{"compound": "HfGeSe₃", "space_group": "#148", "method": "r2SCAN+rVV10", "ΔE_f [eV atom⁻¹]": -0.9}
{"compound": "CaCoO₅As", "space_group": "#15", "system": "spin polarisation off", "method": "r2SCAN", "ΔE_f [eV atom⁻¹]": -1.9}
{"compound": "Rh3InBi2", "space_group": "P6/mmm", "method": "r2SCAN+rVV10", "ΔE_f [eV atom⁻¹]": -0.2}
{"compound": "La₃₂BaCsAs₃₀", "space_group": "#89", "method": "r2SCAN", "ΔE_f [eV atom⁻¹]": -1.4}
{"compound": "Ti4Ag4C3", "space_group": "R-3m", "method": "r2SCAN", "ΔE_f [eV atom⁻¹]": -0.6}
{"compound": "LiGdHg30Se8S24", "space_group": "Cm", "method": "r2SCAN+rVV10", "ΔE_f [eV atom⁻¹]": -0.3}
{"compound": "Bi₂O₇Se₂", "space_group": "#2", "method": "HSE06+D3", "ΔE_f [eV atom⁻¹]": -1.0}
{"compound": "Y₃K₃Sb₄", "space_group": "#220", "method": "r2SCAN", "ΔE_f [eV atom⁻¹]": -0.6}
{"compound": "CoVTe2", "space_group": "P-3m1", "method": "r2SCAN", "ΔE_f [eV atom⁻¹]": -0.3}
{"compound": "CsPt2Si2", "space_group": "Fmmm", "method": "r2SCAN", "ΔE_f [eV atom⁻¹]": -0.6}
{"compound": "Ta₃Cu₂S₆", "space_group": "#194", "method": "r2SCAN", "ΔE_f [eV atom⁻¹]": -1.0}
{"compound": "Sr3Ta2O7", "space_group": "Cmcm", "method": "r2SCAN", "ΔE_f [eV atom⁻¹]": -3.1}